Relaxed structures from a DFT study of Nb on Co's site at the prismatic ⟨a⟩ edge dislocation in Co (P63/mmc)

They can include metastable forms and reference structures, such as a clean host or a free molecule. Learned potentials proposed many of the starting structures, and made any amorphous part.

The defect in the dipole's cell (Co647Nb, net moment 1067.9 μB), relaxed in RPBE with the first 418 atoms held:
648
Lattice="34.2018 0 0 1.196 26.1624 0 0 0 8.156" pbc="T T T"
Co 28.325 1.156 0.001
Co 30.947 1.248 0.001
Co 17.907 1.325 0.001
Co 15.282 1.448 0.001
Co 33.582 1.363 0.001
Co 2.027 1.491 0.001
Co 4.681 1.609 0.001
Co 12.645 1.569 0.001
Co 7.336 1.68 0.001
Co 10.004 1.654 0.001
Co 21.863 3.33 0.001
Co 24.433 3.286 0.001
Co 27.003 3.29 0.001
Co 29.584 3.343 0.001
Co 19.279 3.416 0.001
Co 32.184 3.433 0.001
Co 0.604 3.548 0.001
Co 16.681 3.523 0.001
Co 14.055 3.643 0.001
Co 3.256 3.677 0.001
Co 5.948 3.788 0.001
Co 8.689 3.794 0.001
Co 11.393 3.764 0.001
Co 20.625 5.539 0.001
Co 23.17 5.476 0.001
Co 25.712 5.454 0
Co 28.258 5.478 0
Co 30.814 5.542 0
Co 18.069 5.632 0.001
Co 33.387 5.639 0
Co 15.489 5.74 0.001
Co 1.791 5.756 0
Co 4.462 5.893 0
Co 12.86 5.859 0.001
Co 7.307 5.96 0.001
Co 10.089 5.976 0.001
Co 24.451 7.643 0
Co 26.961 7.641 0
Co 21.945 7.691 0.001
Co 29.471 7.686 0
Co 19.448 7.778 0.001
Co 31.973 7.774 0
Co 16.964 7.889 0.001
Co 34.456 7.896 0.001
Co 14.511 8.026 0.001
Co 2.693 8.055 0.001
Co 12.108 8.194 0.001
Co 5.075 8.252 0.001
Co 7.418 8.374 0.002
Co 9.756 8.363 0.001
Co 33.101 10.05 0.001
Co 18.301 10.056 0.001
Co 1.332 10.203 0.001
Co 15.864 10.191 0.001
Co 13.442 10.341 0.001
Co 3.75 10.373 0.001
Co 6.172 10.517 0.001
Co 11.025 10.488 0.001
Co 8.597 10.565 0.001
Co 34.24 12.359 0.001
Co 2.466 12.515 0.001
Co 14.72 12.501 0.001
Co 4.905 12.645 0.001
Co 12.286 12.629 0.001
Co 7.365 12.718 0.001
Co 9.833 12.71 0.001
Co 1.202 14.665 0.001
Co 3.648 14.791 0.001
Co 13.531 14.785 0.001
Co 6.114 14.875 0.001
Co 8.594 14.902 0.001
Co 11.071 14.87 0.001
Co 2.369 16.935 0.001
Co 4.845 17.024 0.001
Co 12.322 17.026 0.001
Co 7.337 17.072 0.001
Co 9.833 17.072 0.001
Co 1.031 19.062 0.001
Co 3.535 19.158 0.001
Co 6.054 19.223 0.001
Co 8.577 19.248 0.001
Co 11.097 19.229 0.001
Co 13.61 19.169 0.001
Co 2.163 21.256 0.001
Co 4.732 21.344 0.001
Co 14.95 21.284 0.001
Co 7.291 21.399 0.001
Co 9.845 21.406 0.001
Co 12.396 21.365 0.001
Co 34.966 23.315 0.001
Co 3.377 23.429 0.001
Co 5.975 23.517 0.001
Co 11.141 23.542 0.001
Co 13.726 23.47 0.001
Co 8.561 23.56 0.001
Co 17.711 25.425 0.001
Co 33.546 25.354 0.001
Co 1.986 25.481 0.001
Co 15.089 25.548 0.001
Co 4.62 25.599 0.001
Co 12.473 25.646 0.001
Co 7.243 25.683 0.001
Co 9.857 25.705 0.001
Co 29.657 0.562 2.04
Co 16.566 0.744 2.04
Co 32.291 0.679 2.04
Co 0.731 0.806 2.04
Co 3.376 0.924 2.04
Co 13.939 0.867 2.04
Co 6.025 1.021 2.04
Co 8.662 1.047 2.04
Co 11.309 0.97 2.04
Co 23.138 2.623 2.04
Co 25.718 2.604 2.04
Co 28.304 2.644 2.04
Co 20.552 2.698 2.04
Co 30.901 2.732 2.04
Co 17.96 2.802 2.04
Co 33.513 2.845 2.04
Co 15.352 2.922 2.04
Co 1.942 2.969 2.04
Co 12.724 3.042 2.04
Co 4.597 3.087 2.04
Co 10.064 3.137 2.04
Co 7.308 3.195 2.04
Co 21.884 4.802 2.04
Co 24.435 4.759 2.039
Co 26.988 4.764 2.04
Co 29.547 4.817 2.04
Co 19.329 4.884 2.04
Co 32.116 4.905 2.04
Co 0.498 5.011 2.04
Co 16.766 4.986 2.04
Co 3.113 5.12 2.04
Co 14.178 5.092 2.04
Co 5.794 5.2 2.04
Co 8.76 5.176 2.04
Co 11.54 5.184 2.04
Co 23.183 6.936 2.039
Co 25.704 6.915 2.039
Co 28.227 6.94 2.039
Co 20.671 6.998 2.04
Co 30.746 7.003 2.039
Co 18.172 7.089 2.04
Co 33.251 7.098 2.04
Co 1.523 7.213 2.04
Co 15.695 7.195 2.04
Co 3.937 7.349 2.04
Co 13.263 7.314 2.04
Co 10.896 7.438 2.04
Co 6.281 7.463 2.041
Co 8.582 7.479 2.041
Co 19.489 9.227 2.04
Co 31.914 9.225 2.04
Co 17.037 9.339 2.04
Co 34.367 9.346 2.04
Co 2.593 9.495 2.04
Co 14.605 9.47 2.04
Co 12.192 9.616 2.04
Co 5.001 9.655 2.04
Co 9.791 9.741 2.04
Co 7.399 9.761 2.041
Co 33.081 11.494 2.04
Co 1.31 11.644 2.04
Co 15.879 11.634 2.04
Co 3.734 11.798 2.04
Co 13.454 11.774 2.04
Co 6.161 11.919 2.04
Co 11.028 11.897 2.04
Co 8.596 11.958 2.04
Co 34.246 13.8 2.04
Co 14.705 13.942 2.04
Co 2.472 13.952 2.04
Co 4.911 14.076 2.04
Co 7.362 14.142 2.04
Co 9.819 14.136 2.04
Co 12.267 14.062 2.04
Co 1.183 16.109 2.04
Co 3.635 16.233 2.04
Co 13.528 16.227 2.04
Co 6.105 16.314 2.04
Co 8.584 16.34 2.04
Co 11.061 16.309 2.04
Co 2.308 18.386 2.04
Co 4.811 18.475 2.04
Co 7.321 18.523 2.04
Co 9.83 18.522 2.04
Co 12.336 18.475 2.04
Co 35.093 20.521 2.04
Co 3.465 20.619 2.04
Co 13.654 20.628 2.04
Co 6.022 20.685 2.04
Co 8.568 20.71 2.04
Co 11.11 20.689 2.04
Co 33.674 22.612 2.04
Co 2.094 22.727 2.04
Co 4.695 22.818 2.04
Co 12.416 22.836 2.04
Co 14.999 22.752 2.04
Co 7.276 22.873 2.04
Co 9.846 22.879 2.04
Co 32.25 24.669 2.04
Co 16.37 24.843 2.04
Co 34.897 24.797 2.04
Co 3.33 24.912 2.04
Co 5.953 25.005 2.04
Co 8.555 25.049 2.04
Co 11.148 25.03 2.04
Co 13.756 24.95 2.04
Co 28.325 1.156 4.079
Co 30.947 1.248 4.079
Co 17.907 1.325 4.079
Co 15.282 1.448 4.079
Co 33.582 1.363 4.079
Co 2.027 1.491 4.079
Co 4.681 1.609 4.079
Co 12.645 1.569 4.079
Co 7.336 1.68 4.079
Co 10.004 1.654 4.079
Co 21.863 3.33 4.079
Co 24.433 3.286 4.079
Co 27.003 3.29 4.079
Co 29.584 3.343 4.079
Co 19.279 3.416 4.079
Co 32.184 3.433 4.079
Co 0.604 3.548 4.078
Co 16.681 3.523 4.079
Co 14.055 3.643 4.079
Co 3.256 3.677 4.079
Co 5.948 3.788 4.079
Co 8.689 3.794 4.079
Co 11.393 3.764 4.079
Co 20.625 5.539 4.079
Co 23.17 5.476 4.079
Co 25.712 5.454 4.078
Co 28.258 5.478 4.078
Co 30.814 5.542 4.078
Co 18.069 5.632 4.079
Co 33.387 5.639 4.078
Co 15.489 5.74 4.079
Co 1.791 5.756 4.078
Co 4.462 5.893 4.078
Co 12.86 5.859 4.079
Co 7.307 5.96 4.079
Co 10.089 5.976 4.079
Co 24.451 7.643 4.078
Co 26.961 7.641 4.078
Co 21.945 7.691 4.079
Co 29.471 7.686 4.078
Co 19.448 7.778 4.079
Co 31.973 7.774 4.078
Co 16.964 7.889 4.079
Co 34.456 7.897 4.079
Co 14.511 8.026 4.079
Co 2.693 8.055 4.079
Co 12.108 8.194 4.079
Co 5.075 8.252 4.079
Co 7.418 8.374 4.08
Co 9.756 8.363 4.079
Co 33.101 10.05 4.079
Co 18.301 10.056 4.079
Co 1.332 10.203 4.079
Co 15.864 10.191 4.079
Co 13.442 10.341 4.079
Co 3.75 10.373 4.079
Co 6.172 10.517 4.079
Co 11.025 10.488 4.079
Co 8.597 10.565 4.079
Co 34.24 12.359 4.079
Co 2.466 12.515 4.079
Co 14.72 12.501 4.079
Co 4.905 12.645 4.079
Co 12.286 12.629 4.079
Co 7.365 12.718 4.079
Co 9.833 12.71 4.079
Co 1.202 14.665 4.079
Co 3.648 14.791 4.079
Co 13.531 14.785 4.079
Co 6.114 14.875 4.079
Co 8.594 14.902 4.079
Co 11.071 14.87 4.079
Co 2.369 16.935 4.079
Co 4.845 17.024 4.079
Co 12.322 17.026 4.079
Co 7.337 17.072 4.079
Co 9.833 17.072 4.079
Co 1.031 19.062 4.079
Co 3.535 19.158 4.079
Co 6.054 19.223 4.079
Co 8.577 19.248 4.079
Co 11.097 19.229 4.079
Co 13.61 19.169 4.079
Co 2.163 21.256 4.079
Co 4.732 21.344 4.079
Co 14.95 21.284 4.079
Co 7.291 21.399 4.079
Co 9.845 21.406 4.079
Co 12.396 21.365 4.079
Co 34.966 23.315 4.079
Co 3.377 23.429 4.079
Co 5.975 23.517 4.079
Co 11.141 23.542 4.079
Co 13.726 23.47 4.079
Co 8.561 23.56 4.079
Co 17.711 25.425 4.079
Co 33.546 25.354 4.079
Co 1.986 25.481 4.079
Co 15.089 25.548 4.079
Co 4.62 25.599 4.079
Co 12.473 25.646 4.079
Co 7.243 25.683 4.079
Co 9.857 25.705 4.079
Co 29.657 0.562 6.118
Co 16.566 0.744 6.118
Co 32.291 0.679 6.118
Co 0.731 0.806 6.118
Co 3.376 0.924 6.118
Co 13.939 0.867 6.118
Co 6.025 1.021 6.118
Co 8.662 1.047 6.118
Co 11.309 0.97 6.118
Co 23.138 2.623 6.118
Co 25.718 2.604 6.118
Co 28.304 2.644 6.118
Co 20.552 2.698 6.118
Co 30.901 2.732 6.118
Co 17.96 2.802 6.118
Co 33.513 2.845 6.118
Co 15.352 2.922 6.118
Co 1.942 2.969 6.118
Co 12.724 3.042 6.118
Co 4.597 3.087 6.118
Co 10.064 3.137 6.118
Co 7.308 3.195 6.118
Co 21.884 4.802 6.118
Co 24.435 4.759 6.117
Co 26.988 4.764 6.118
Co 29.547 4.817 6.118
Co 19.329 4.884 6.118
Co 32.116 4.905 6.118
Co 0.498 5.011 6.118
Co 16.766 4.986 6.118
Co 3.113 5.12 6.118
Co 14.178 5.092 6.118
Co 5.794 5.2 6.118
Co 8.76 5.176 6.118
Co 11.54 5.184 6.118
Co 23.183 6.936 6.117
Co 25.704 6.915 6.117
Co 28.227 6.94 6.117
Co 20.671 6.998 6.118
Co 30.746 7.003 6.117
Co 18.172 7.089 6.118
Co 33.251 7.098 6.118
Co 1.523 7.213 6.118
Co 15.695 7.195 6.118
Co 3.937 7.349 6.118
Co 13.263 7.314 6.118
Co 10.896 7.438 6.118
Co 6.281 7.463 6.119
Co 8.582 7.479 6.119
Co 19.489 9.227 6.118
Co 31.914 9.225 6.118
Co 17.037 9.339 6.118
Co 34.367 9.346 6.118
Co 2.593 9.495 6.118
Co 14.605 9.47 6.118
Co 12.192 9.616 6.118
Co 5.001 9.655 6.118
Co 9.791 9.741 6.118
Co 7.399 9.761 6.119
Co 33.081 11.494 6.118
Co 1.31 11.644 6.118
Co 15.879 11.634 6.118
Co 3.734 11.798 6.118
Co 13.454 11.774 6.118
Co 6.161 11.919 6.118
Co 11.028 11.897 6.118
Co 8.596 11.958 6.118
Co 34.246 13.8 6.118
Co 14.705 13.942 6.118
Co 2.472 13.952 6.118
Co 4.911 14.076 6.118
Co 7.362 14.142 6.118
Co 9.819 14.136 6.118
Co 12.267 14.062 6.118
Co 1.183 16.109 6.118
Co 3.635 16.233 6.118
Co 13.528 16.227 6.118
Co 6.105 16.314 6.118
Co 8.584 16.34 6.118
Co 11.061 16.309 6.118
Co 2.308 18.386 6.118
Co 4.811 18.475 6.118
Co 7.321 18.523 6.118
Co 9.83 18.522 6.118
Co 12.336 18.475 6.118
Co 35.093 20.521 6.118
Co 3.465 20.619 6.118
Co 13.654 20.628 6.118
Co 6.022 20.685 6.118
Co 8.568 20.71 6.118
Co 11.11 20.689 6.118
Co 33.674 22.612 6.118
Co 2.094 22.727 6.118
Co 4.695 22.818 6.118
Co 12.416 22.836 6.118
Co 14.999 22.752 6.118
Co 7.276 22.873 6.118
Co 9.846 22.879 6.118
Co 32.25 24.669 6.118
Co 16.37 24.843 6.118
Co 34.897 24.797 6.118
Co 3.33 24.912 6.118
Co 5.953 25.005 6.118
Co 8.555 25.049 6.118
Co 11.148 25.03 6.118
Co 13.756 24.95 6.118
Co 23.129 1.137 0.001
Co 25.723 1.113 0.001
Co 20.518 1.222 0
Co 25.698 9.82 0.001
Co 28.177 9.843 0
Co 20.753 9.94 0.001
Co 23.22 9.855 0.001
Co 30.647 9.924 0
Co 24.464 12.022 -0.001
Co 26.921 12.011 0.001
Co 22.014 12.102 0.002
Co 29.372 12.079 0
Co 19.58 12.232 0.002
Co 31.811 12.201 0
Co 17.149 12.364 0.001
Co 28.121 14.236 0
Co 23.256 14.259 0.003
Co 20.836 14.407 0
Co 30.551 14.352 0
Co 18.408 14.538 0.001
Co 32.974 14.511 0.001
Co 15.975 14.667 0.001
Co 26.879 16.407 0.023
Co 22.119 16.577 0.019
Co 31.696 16.657 0.001
Co 17.251 16.828 0.001
Co 34.121 16.811 0
Co 14.795 16.939 0.001
Co 28.055 18.701 0.013
Co 21.02 18.863 0.009
Co 18.582 18.975 -0.001
Co 16.107 19.078 0
Co 25.447 20.977 0.028
Co 28.466 20.974 0.005
Co 31.159 21.041 0.003
Co 17.503 21.184 0.001
Co 33.78 21.152 0.001
Co 24.184 23.042 0.002
Co 29.67 23.072 0.003
Co 32.332 23.191 0.001
Co 18.91 23.253 0
Co 16.313 23.369 0
Co 25.609 25.118 0.002
Co 28.245 25.135 0
Co 22.956 25.205 0.001
Co 30.898 25.235 0.002
Co 21.8 0.531 2.04
Co 24.421 0.465 2.04
Co 27.035 0.478 2.04
Co 19.179 0.633 2.04
Co 21.959 9.14 2.04
Co 24.447 9.09 2.039
Co 26.944 9.088 2.039
Co 29.437 9.134 2.039
Co 23.211 11.294 2.04
Co 25.687 11.257 2.04
Co 28.171 11.278 2.039
Co 20.75 11.381 2.04
Co 30.637 11.362 2.039
Co 18.311 11.503 2.04
Co 24.453 13.447 2.04
Co 26.923 13.43 2.039
Co 21.998 13.538 2.04
Co 29.384 13.502 2.039
Co 31.824 13.633 2.04
Co 19.568 13.673 2.04
Co 17.138 13.807 2.04
Co 25.716 15.569 2.04
Co 28.139 15.621 2.039
Co 23.256 15.662 2.04
Co 20.847 15.842 2.04
Co 30.557 15.762 2.039
Co 32.964 15.949 2.04
Co 18.422 15.98 2.04
Co 15.983 16.112 2.04
Co 27.004 17.801 2.04
Nb 24.627 17.916 2.04
Co 29.312 17.873 2.039
Co 22.158 18.01 2.04
Co 31.637 18.098 2.04
Co 19.757 18.152 2.04
Co 17.312 18.278 2.04
Co 34.048 18.26 2.04
Co 14.831 18.389 2.04
Co 26.86 20.205 2.038
Co 21.374 20.337 2.04
Co 29.772 20.25 2.04
Co 18.769 20.432 2.04
Co 24.02 20.365 2.04
Co 32.483 20.406 2.04
Co 16.203 20.534 2.04
Co 25.564 22.406 2.039
Co 28.303 22.371 2.04
Co 20.191 22.54 2.04
Co 22.808 22.484 2.04
Co 31.01 22.477 2.04
Co 17.586 22.647 2.04
Co 24.26 24.536 2.04
Co 26.937 24.489 2.04
Co 29.592 24.549 2.04
Co 21.601 24.633 2.039
Co 18.984 24.729 2.04
Co 23.129 1.137 4.079
Co 25.723 1.113 4.079
Co 20.518 1.222 4.08
Co 25.698 9.82 4.078
Co 28.177 9.843 4.079
Co 20.754 9.94 4.079
Co 23.22 9.855 4.079
Co 30.647 9.924 4.079
Co 24.464 12.022 4.08
Co 26.921 12.011 4.078
Co 22.014 12.102 4.078
Co 29.372 12.079 4.078
Co 19.58 12.232 4.079
Co 31.811 12.201 4.079
Co 17.149 12.364 4.079
Co 25.692 14.192 4.08
Co 28.121 14.236 4.079
Co 23.256 14.259 4.076
Co 20.836 14.407 4.08
Co 30.551 14.352 4.079
Co 18.408 14.538 4.079
Co 32.974 14.511 4.079
Co 15.975 14.667 4.079
Co 24.498 16.386 4.119
Co 26.879 16.407 4.056
Co 29.286 16.492 4.083
Co 22.119 16.577 4.061
Co 19.689 16.704 4.081
Co 31.695 16.657 4.078
Co 17.251 16.828 4.078
Co 34.121 16.811 4.079
Co 14.795 16.939 4.079
Co 28.055 18.701 4.066
Co 23.398 18.779 4.143
Co 30.383 18.805 4.088
Co 21.02 18.863 4.071
Co 32.778 18.948 4.08
Co 18.582 18.975 4.08
Co 16.107 19.078 4.079
Co 22.694 21.013 4.084
Co 25.45 20.977 4.051
Co 28.464 20.974 4.074
Co 31.158 21.041 4.077
Co 20.078 21.082 4.082
Co 17.503 21.184 4.079
Co 33.78 21.152 4.079
Co 24.185 23.042 4.078
Co 26.94 22.957 4.082
Co 21.519 23.149 4.084
Co 29.67 23.072 4.077
Co 32.332 23.191 4.078
Co 18.91 23.253 4.08
Co 16.313 23.369 4.08
Co 25.609 25.118 4.078
Co 28.245 25.135 4.08
Co 22.956 25.204 4.078
Co 30.898 25.235 4.079
Co 20.323 25.313 4.081
Co 25.762 18.706 4.262
Co 21.803 0.523 6.118
Co 24.419 0.459 6.118
Co 27.033 0.476 6.118
Co 19.186 0.626 6.118
Co 21.959 9.14 6.118
Co 24.447 9.091 6.117
Co 26.944 9.089 6.117
Co 29.437 9.134 6.117
Co 23.21 11.294 6.118
Co 25.687 11.257 6.118
Co 28.169 11.281 6.117
Co 20.75 11.381 6.118
Co 30.635 11.364 6.117
Co 18.311 11.502 6.118
Co 26.921 13.432 6.118
Co 21.996 13.533 6.118
Co 24.451 13.453 6.118
Co 29.382 13.505 6.117
Co 31.822 13.638 6.118
Co 19.566 13.671 6.118
Co 17.137 13.807 6.118
Co 25.709 15.593 6.118
Co 28.124 15.626 6.117
Co 23.245 15.667 6.118
Co 20.844 15.834 6.118
Co 30.545 15.773 6.118
Co 18.422 15.98 6.118
Co 32.958 15.95 6.118
Co 15.983 16.112 6.118
Co 24.524 17.772 6.118
Co 26.934 17.755 6.118
Co 29.251 17.894 6.117
Co 22.163 17.969 6.118
Co 19.768 18.148 6.118
Co 31.62 18.094 6.118
Co 17.315 18.278 6.118
Co 34.04 18.26 6.118
Co 14.832 18.389 6.118
Co 24.189 20.193 6.117
Co 26.972 20.221 6.119
Co 21.407 20.304 6.118
Co 29.796 20.265 6.118
Co 18.779 20.428 6.118
Co 32.482 20.405 6.118
Co 16.205 20.534 6.118
Co 22.863 22.413 6.118
Co 25.567 22.363 6.118
Co 28.319 22.38 6.118
Co 20.208 22.526 6.118
Co 31.016 22.482 6.118
Co 17.59 22.645 6.118
Co 24.266 24.515 6.118
Co 26.931 24.481 6.118
Co 21.621 24.609 6.117
Co 29.595 24.553 6.118
Co 18.989 24.722 6.118
Co 25.762 18.706 7.975
Co 24.498 16.386 8.117
Co 23.398 18.779 8.093
Co 30.383 18.806 8.147
Co 25.692 14.192 8.155
Co 29.286 16.492 8.151
Co 19.689 16.704 8.155
Co 32.778 18.948 8.155
Co 22.694 21.013 8.152
Co 20.078 21.082 8.154
Co 26.94 22.956 8.154
Co 21.519 23.149 8.151
Co 20.323 25.313 8.154
